| formula | symmetry | system | method | refractive index at 589 nm with excitons |
|---|---|---|---|---|
| SrMg2O3 | Immm | using the BaMg2O3 cell parameters | HSE06+BSE | 1.970 |